Formula & Space group & System & Functional & Remark & Result \\
\hline
CoNi4 & C2/m & - & PBEsol+DMFT & - & maximum long-time d-shell magnetic moment in the paramagnetic phase 1.141 μB; largest equal-time local magnetic moment of any d shell 1.708 μB; quasiparticle mass enhancement 2.437 \\
FeCo5Zn2 & I4/mmm, tetragonal & - & PBEsol+DMFT & - & maximum long-time d-shell magnetic moment in the paramagnetic phase 2.275 μB; largest equal-time local magnetic moment of any d shell 2.585 μB \\
Fe3PtNi12 & Pmmm & neutral Fe-on-Ni antisite (site 4 of 5), 32-atom cell & PBEsol+DMFT & - & maximum long-time d-shell magnetic moment in the paramagnetic phase 2.526 μB; largest equal-time local magnetic moment of any d shell 2.751 μB \\
Rb2NaRhCl6 & P-3m1 & (10-10) surface, 12.0 Å film & PBEsol+DMFT & - & maximum long-time d-shell magnetic moment in the paramagnetic phase 0.036 μB; largest equal-time local magnetic moment of any d shell 1.083 μB \\
TiPd7Cu4(10-10) & P-3m1, trigonal & 3.7 Å slab & PBEsol+DMFT & - & maximum long-time d-shell magnetic moment in the paramagnetic phase 0.389 μB; largest equal-time local magnetic moment of any d shell 1.546 μB; quasiparticle mass enhancement 1.161 \\
SrNiSi3(100) & I4mm, tetragonal & 6.2 Å slab & PBEsol+DMFT & - & maximum long-time d-shell magnetic moment in the paramagnetic phase 0.056 μB; largest equal-time local magnetic moment of any d shell 0.974 μB; quasiparticle mass enhancement 1.082 \\
Mn4Pd5Ag & P4/mmm, tetragonal & Fe_Mn (next to 1 Ag, 5 Mn and 8 Pd), 12.5% Fe substitution & PBEsol+DMFT & not the ground state & maximum long-time d-shell magnetic moment in the paramagnetic phase 4.070 μB; largest equal-time local magnetic moment of any d shell 4.144 μB \\
Sr4MnSnO8 & P4/mmm & P substituting for O (next to 1 Sn), 1 in 16 & PBEsol+DMFT & not the ground state & maximum long-time d-shell magnetic moment in the paramagnetic phase 3.081 μB; largest equal-time local magnetic moment of any d shell 3.284 μB \\
CdCu2O3 & Pmmn & - & PBEsol+DMFT & - & maximum long-time d-shell magnetic moment in the paramagnetic phase 0.831 μB; largest equal-time local magnetic moment of any d shell 0.934 μB \\
HfZrTi2N4 & R-3m & (11-20) surface, 6.2 Å film & PBEsol+DMFT & - & maximum long-time d-shell magnetic moment in the paramagnetic phase 0.152 μB; largest equal-time local magnetic moment of any d shell 1.457 μB; quasiparticle mass enhancement 1.113 \\
Mn3Co3Ni4 & P4mm, tetragonal & - & PBEsol+DMFT & - & maximum long-time d-shell magnetic moment in the paramagnetic phase 2.358 μB; largest equal-time local magnetic moment of any d shell 2.908 μB \\
Hf2Fe3Sn & P63/mmc, hexagonal & V_Sn⁰, 36-atom supercell & PBEsol+DMFT & - & maximum long-time d-shell magnetic moment in the paramagnetic phase 1.522 μB; largest equal-time local magnetic moment of any d shell 2.238 μB \\
molybdenum(III) iodide (MoI3) & Pmmn, orthorhombic & - & PBEsol+DMFT & - & maximum long-time d-shell magnetic moment in the paramagnetic phase 2.205 μB; largest equal-time local magnetic moment of any d shell 2.599 μB \\
Ni5S5O3 & Cm & - & PBEsol+DMFT & - & maximum long-time d-shell magnetic moment in the paramagnetic phase 0.352 μB; largest equal-time local magnetic moment of any d shell 1.273 μB; quasiparticle mass enhancement 1.489 \\
CsVCl6 & F-43m & S substituting for Cl, 1 in 24 & PBEsol+DMFT & - & maximum long-time d-shell magnetic moment in the paramagnetic phase 0.072 μB; largest equal-time local magnetic moment of any d shell 1.631 μB \\
InCr4NiSe8 & I-4m2 & I substituting for Se (next to 3 Cr and 1 Ni), 1 in 16 & PBEsol+DMFT & - & maximum long-time d-shell magnetic moment in the paramagnetic phase 3.352 μB; largest equal-time local magnetic moment of any d shell 3.563 μB \\
sodium nickelate (NaNiO2) & Pmmn, orthorhombic & (010)-oriented surface, 4.5 Å slab & PBEsol+DMFT & - & maximum long-time d-shell magnetic moment in the paramagnetic phase 1.004 μB; largest equal-time local magnetic moment of any d shell 1.331 μB \\
Co2NiCu5 & Pmm2, orthorhombic & - & PBEsol+DMFT & - & maximum long-time d-shell magnetic moment in the paramagnetic phase 0.943 μB; largest equal-time local magnetic moment of any d shell 1.636 μB \\
HNiOCl(010) & R3m, rhombohedral & 9.7 Å slab & PBEsol+DMFT & - & maximum long-time d-shell magnetic moment in the paramagnetic phase 1.878 μB; largest equal-time local magnetic moment of any d shell 1.911 μB \\
TaMo2ReSe8 & Pmm2, orthorhombic & - & PBEsol+DMFT & - & maximum long-time d-shell magnetic moment in the paramagnetic phase 0.149 μB; largest equal-time local magnetic moment of any d shell 1.766 μB \\
TaTi4C5 & I4/m, tetragonal & Si_C (next to 2 Ta and 4 Ti), 1 out of 15 & PBEsol+DMFT & - & maximum long-time d-shell magnetic moment in the paramagnetic phase 0.048 μB; largest equal-time local magnetic moment of any d shell 1.516 μB \\
D019 Fe3Ge & P63/mmc, hexagonal & Ni_Fe, 16.7% Ni substitution & PBEsol+DMFT & - & maximum long-time d-shell magnetic moment in the paramagnetic phase 1.791 μB; largest equal-time local magnetic moment of any d shell 2.331 μB \\
MnIn2S2Se2 & C2, monoclinic & V_S⁰, 35-atom supercell & PBEsol+DMFT & - & maximum long-time d-shell magnetic moment in the paramagnetic phase 4.795 μB; largest equal-time local magnetic moment of any d shell 4.817 μB \\
BaCaMn2O5 & P4/mmm & neutral Mn vacancy, 36-atom cell & PBEsol+DMFT & not the ground state & maximum long-time d-shell magnetic moment in the paramagnetic phase 3.786 μB; largest equal-time local magnetic moment of any d shell 3.893 μB \\